Calculations on Zr2AlSi (Amm2) with r2SCAN with the RPA's correction yield a RPA-corrected average energy of a set of vacancies of 2.66 eV. Calculations on the thallium indium sulfide-III(0001) surface with HSE06, as a correction to r2SCAN+rVV10 yield a HSE06 ionisation potential (IP) of 4.19 eV and a HSE06 electron affinity of the most stable surface of 3.43 eV. With HSE, we obtain for Ti2Sn3O10 (P-421m) a calculated minimum direct band gap of 3.37 eV and a calculated band-gap energy (incl. SOC) of 3.38 eV. With r²SCAN, we obtain for the (11-20) surface of TiVO3 (R3c) (remark: on (11−20), next to O and Ti) a r2SCAN E_act for H2_ads dissociation of 0.70 eV, a r2SCAN activation energy for H2 dissociation from the gas phase of 0.306 eV and an E_TS for H2 dissociation in r2SCAN of 0.31 eV. Calculations on ordered Mg0.6Hg0.4Se (I-4m2) with the study of doping limits (r2SCAN+rVV10, against HSE06's band edges) yield an upper limit of the Fermi level under n-type doping, measured down from the CBM of -0.22 eV and an E_F − E_V at the p-type doping limit of 0.15 eV. Calculations on NpTl2F6 (C2/c) with r²SCAN (remark: the magnetic order is undecided) yield a largest site-resolved magnetic moment of 2.60 μ_B, a J_s of 0.22 T and an energy gain of the FM state over the most stable alternative spin configuration of 0.0 meV per magnetic atom. With r2SCAN+rVV10, we obtain for the (102) surface of NaBa8Ag7Te8F8 (I-4m2) (remark: may be polar) a surface formation energy of 0.59 J/m2. With the study of doping limits (r2SCAN, against HSE06's band edges), we obtain for AlErGeO5 (Pbam) an upper limit of the Fermi level under n-type doping, measured down from the CBM of 2.00 eV and an E_F − E_V at the p-type doping limit of 1.96 eV. With HSE, we obtain for MoY6O12 (R-3) a formation enthalpy of -3.38 eV/atom. Calculations on the Ga3Ba2Ge(010) surface (Fmmm) with r2SCAN+rVV10 yield a WF of 1.95 eV. Calculations on Na(i) in CdHg2MgTe4 (I-42m) with the study of a defect (r2SCAN+rVV10, against HSE06's band edges) yield a ΔH_f of the defect at E_F = E_VBM + E_g/2 in its most favorable growth limit of 0.24 eV and a midgap interstitial formation energy E_form relative to the elemental phase of -1.31 eV. Calculations on BaSb2 (P21/m) with r2SCAN+rVV10 yield a crystal density of 5.96 g/cm^3, a decomposition energy ΔE_d (compound minus competing phases) of -8 meV per atom, a cohesion energy of 3.49 eV/atom and a Fermi-level density of states of 0.08 per eV per atom. With r²SCAN, we obtain for NiEuN (P42/mmc) a calculated bandgap of 0.00 eV. With RPBE, we obtain for the Zn5CuZr(001) surface (P4/mmm) (remark: on (001), C next to Cu, O to Zn and Zr) a RPBE dissociative adsorption energy of CO2 (adjacent fragments) of -0.04 eV. With r²SCAN, we obtain for Ni12Fe3W (P4/mmm) (remark: the magnetic order is undecided) a largest site-resolved magnetic moment of 3.24 μ_B, a J_s of 0.00 T, an abs((N_↑ − N_↓)/(N_↑ + N_↓)) at E_F of 0.00 % and an energy gain of the FM state over the most stable alternative spin configuration of -3 meV per magnetic atom. Calculations on the (110) surface of HfTe4 (P4/mcc) with r²SCAN yield a surface formation energy of 0.13 J/m2.